Crystal	Symmetry	Case	Method	Remark	Result
Re	No. 194	B interstitial at the (0001) I2 stacking fault	RPBE on r2SCAN geometries	not checked against measurements	segregation energy (on the lowest site in the fault, negative if bound) 0.038 eV
third activated complex of the reaction in which an aqueous OH⁻ ion breaks the silicon–germanium bond of the SiGe model compound SiH(GeH3)F-GeH3	-	3 further explicit waters, etchant at 1 mol/L, associative path; at this point: H transfer	ωB97M-V/SMD//B3LYP-D4	-	intrinsic atomic orbital charge on the central Si 1.29 e; intrinsic atomic orbital charge on the leaving Ge -0.14 e
pristine NiSi(010) in the Pnma setting with b as the smallest lattice parameter	-	C atom (in C2H5; bonded to 2 H and C, and to Si of the surface; one of 2 alike) of reacted GaEt3 (split into C2H5Ga (on Ni) and 2 × C2H5 (on Si)), coverage 0.89 per nm²	r2SCAN ΔSCF on r2SCAN+rVV10 geometries	not checked against measurements; the thin slab distorts; the surface is metastable, as it has a lower form; other products may be lower	core-level C 1s binding-energy shift (relative to C bonded to 2 H, C and Ga in gaseous GaEt3, after adding the adsorbate-free surface's work function) -1.03 eV; initial-state part of the C 1s shift (relative to C bonded to 2 H, C and Ga in gaseous GaEt3, after adding the adsorbate-free surface's work function) 1.11 eV; final-state (screening) part of the C 1s shift (relative to C bonded to 2 H, C and Ga in gaseous GaEt3, after adding the adsorbate-free surface's work function) -2.14 eV
(110) surface of MgF2	-	reaction MgCl* + F* + HCl(g) → MgCl2* + HF(g) at a top Mg atom (originally bonded to 5 F), 1.58 nm² cell	RPBE//r2SCAN+rVV10	not checked against measurements; a state may be metastable	reaction energy of the ligand's uptake 0.51 eV
a-SiO2 slab with 4.1 surface OH per nm²	-	reaction [C4H9O3P]H* + Ru(EtCp)(dmpd) → [C4H9O3P]Ru(EtCp)* + Hdmpd (Ru(EtCp)(dmpd) = (2,4-dimethylpentadienyl)(ethylcyclopentadienyl)ruthenium) at a full inhibitor layer of butylphosphonic acid (bound by BuPO3H2 + OH* → PC4H10O3* + H2O; 3.4 per nm²), 1.45 nm² cell, gas at 10 Pa	transition-state theory on ωB97M-V//r2SCAN+rVV10	not checked against measurements; a higher saddle may lie on the way; an unconfirmed saddle; one patch of a glass that a learned potential made; the slab has a lower form; with estimated vibrations	Arrhenius activation energy of the reaction from the adsorbed state (250 °C) 1.52 eV; log10 of the rate constant of the reaction from the adsorbed state in s⁻¹ (250 °C) -0.4; log10 of the reverse rate constant in s⁻¹ (250 °C) 0.7; log10 of the forward rate per site in s⁻¹, ignoring the reverse reaction (250 °C) -7.9
polar orthorhombic (Pca21) HfO2 with Cd on 3.12% of the cation sites and compensating vacancies on 1.56% of the O sites	-	stress-free, one quasi-random Hf31CdO63 cell	HSE06	not checked against measurements	Hill bulk modulus 215 GPa; Hill shear modulus 111 GPa
gas-phase dissociative ionization e⁻ + Cu(dmap) → Cu + dmap⁺ (rearranged) + 2 e⁻	-	dmap: 1-dimethylamino-2-propoxo	PBE0-D3(BJ)//ωB97X-D3(BJ)	not checked against measurements	thermochemical threshold energy at 0 K 7.74 eV
nickel at the [1-10] tilt Σ11 (113) symmetric coincidence-site-lattice grain boundary in FCC Cu	-	one solute atom per 0.85 nm²	r2SCAN	this method missed its lab check	segregation energy from a substitutional site in bulk Cu (negative if bound) (most stable site) 0.02 eV
AlSb	F-43m	Ga on Al's site, neutral, 1e20 defects/cm³	PBEsol (partly with r2SCAN force constants) + T-matrix and Boltzmann transport	the same calculation in r2SCAN missed its lab check	mean phonon-defect scattering rate from the mass change alone (0.5 THz) 0.011 ns⁻¹; mean phonon-defect scattering rate from the mass change alone (1 THz) 0.29 ns⁻¹; mean phonon-defect scattering rate from the mass change alone (1.5 THz) 5.6 ns⁻¹; mean phonon-defect scattering rate from the mass change alone (2 THz) 8.4 ns⁻¹; mean phonon-defect scattering rate from the mass change alone (3 THz) 2.1 ns⁻¹
dissociation of adsorbed SiClI3 into SiClI2* and I* on Si-terminated NiSi2(111)	-	-	optB88-vdW//rev-vdW-DF2	not checked against measurements	reaction energy (each species adsorbed separately) -1.27 eV
amorphous In-Ga-Zn-O (In:Ga:Zn = 4:1:1)	-	O atom (bonded to 2 In and 1 Ga; 3.91 Å from the defect) at an O vacancy holding two H (charge +2; as one H on metal and a hydroxyl; the missing O was bonded to 4 In; nearest metals In at 2.1 Å, In at 2.2 Å, In at 2.3 Å, In at 2.7 Å and In at 3.6 Å)	LAK on r2SCAN geometries	such values missed their lab check; a learned potential made the glass; includes a lasting rearrangement of the glass	quadrupole coupling C_Q of ¹⁷O 3.47 MHz
Al-terminated C2/m CuAl(001) with one adsorbed H atom per cell	-	cut with its top layer 0.22 Å above the next (Al) layer, termination variant 1, 146 Å² surface cell, cell with β = 125°	r2SCAN + Boltzmann transport	this method missed its lab check on pure metals; the bare face reconstructs in this cell; includes a change of the whole surface's reconstruction	diffuseness 1 - p of electron scattering (share of drift momentum lost, 0 if specular) 0.598; added resistivity times thickness per surface of a thick film (averaged over current directions) 14.03 μΩ cm nm; added resistivity times thickness per surface of a thick film (current along [010]) 10.13 μΩ cm nm; added resistivity times thickness per surface of a thick film (current along [100]) 17.91 μΩ cm nm; diffuse-scattering cross-section per defect 4.5 Å²; rise in resistivity times thickness over the clean surface's, scaled to one defect per nm² 1.05 μΩ cm nm
thermally driven ALD of RuSi (pulse order: Ru(CO)5, SiH3CH3) on the CsCl-type RuSi(110) surface terminated by ruthenium and silicon	-	doses: 10 Pa for 2 s then 100 Pa for 10 s, with 5 s purges	a mean-field microkinetic model on rev-vdW-DF2 (worse than guessing on published processes)	this model missed its lab check; growth from the precursor alone may be false; the model has no sink for the precursor's carbon, so any that stays limits growth; saturation is unsure, as dense layers rebuild the surface; no growth of RuSi, with solid C favoured; that may be false, as this functional puts deposition too far uphill	net Ru growth per cycle (400 °C) 0.00 atoms/nm²; net Si growth per cycle (400 °C) 0.00 atoms/nm²
baddeleyite-type HfO2	-	Ag atom occupying a Hf lattice site, charge -3, atom: Hf with 7 O at 1.93 to 2.33 Å, 3.9 Å from the defect	HSE06 ΔSCF on r2SCAN geometries	such values missed their lab check, which had only other elements; the frozen core may make Hf's shifts 10 to 20% too large	core-level Hf 4f binding-energy shift (relative to the perfect crystal) -0.90 eV
O vacancy with added Cl near the amorphous Al2O3/amorphous InGaZnO4 interface	-	5.1 Å into the amorphous Al2O3 from interface 1	HSE06	one site in one model; not checked against measurements	binding energy (positive if bound) relative to a free Cl atom (charge +1 before and after) 3.92 eV
bare RuAl(110)	-	surface Ru atom (bonded to 6 Al and 4 Ru, and to C of the adsorbate; 0.1 Å above the adsorbate-free surface's top heavy atom) beside reacted COS (split into CO (on Ru) and S (on Al and Ru)), coverage 1.00 per nm²	PBEsol ΔSCF on r2SCAN+rVV10 geometries	its lab check passed, but had no case like this; other products may be lower	core-level Ru 3d5/2 binding-energy shift (relative to the substrate's own line) 0.54 eV